CuNiScZr (Amm2) was studied in r²SCAN (remark: elastically unstable), where its second-order elastic constant C<sub>44</sub> equals -11.5 GPa, its second-order elastic constant C<sub>55</sub> equals 60.1 GPa and its second-order elastic constant C<sub>66</sub> equals 58.2 GPa.
Ag<sub>2</sub>Au<sub>3</sub>Sn (Cmmm) was studied in r²SCAN, where its imaginary part of the interband dielectric function at 0.5 eV equals 103, its imaginary part of the interband dielectric function at 0.75 eV equals 62, its imaginary part of the interband dielectric function at 1 eV equals 39, its imaginary part of the interband dielectric function at 1.25 eV equals 22, its imaginary part of the interband dielectric function at 1.5 eV equals 17 and its imaginary part of the interband dielectric function at 2 eV equals 14.
Within r²SCAN, Be<sub>13</sub>Pu (Fm-3c) is found to have a distance between nearest beryllium atoms of 2.15 Å and a d<sub>NN</sub>(Pu–Be) of 3.01 Å.
Within r²SCAN+rVV10 shifted to the HSE06 gap, CeLi<sub>3</sub>Sc<sub>2</sub>Te<sub>6</sub> (C2/m) is found to have a theoretical E<sub>onset</sub> − E<sub>g</sub> of 1.18 eV, an optical absorption edge at 10 μm⁻¹ (direct transitions only) of 2.86 eV, a 589 nm absorption coefficient due to k-conserving transitions of 0.28 per μm and a maximum theoretical PV efficiency for a 0.5-micrometer-thick absorber (direct absorption only) of 11.6 %.
Within r²SCAN+U, MgFeSiO4 (Pnma) is found to have a m*<sub>DOS</sub> (electrons) of 4.5 m_0, a conduction band effective density of states N<sub>c</sub> at 300 K of 2.4e+20 per cm³, a CB1–CB2 separation within the CBM spin channel of 0.00 eV, a m<sub>h</sub>* of 46 m_0, a density-of-states mass m<sub>d</sub>* for holes of 24 m_0 and an effective DOS N<sub>v</sub> (T = 300 K) of 2.9e+21 per cm³.
AlNa<sub>3</sub>Se<sub>3</sub> (P2<sub>1</sub>/c) was studied in r²SCAN+SOC, where its energy separation of the spin-split valence bands equals 0.00 meV, its coefficient α of the SOC-induced valence-band spin splitting equals 0.00 eV Å, its conduction-band spin splitting equals 0.00 meV and its CB spin-splitting coefficient α equals 0.00 eV Å.
Within r²SCAN, FePdV<sub>6</sub> (Pm-3) is found to have a per-atom electron population of the occupied V(3d) states of 4.0, a centroid of the occupied V 3d PDOS (E<sub>F</sub> = 0) of -1.72 eV, a per-atom electron population of the occupied Fe(3d) states of 6.8, a centroid of the occupied Fe 3d PDOS (E<sub>F</sub> = 0) of -2.45 eV, a per-atom electron population of the occupied Pd(4d) states of 9.0 and a centroid of the occupied Pd 4d PDOS (E<sub>F</sub> = 0) of -4.79 eV.
MnO<sub>6</sub>TaV (P-31c) was studied in r²SCAN+U, where its mean Bader atomic volume of manganese equals 9.8 Å3, its mean Bader atomic volume of tantalum equals 9.0 Å3, its mean Bader atomic volume of vanadium equals 6.2 Å3 and its mean Bader atomic volume of oxygen equals 12.5 Å3.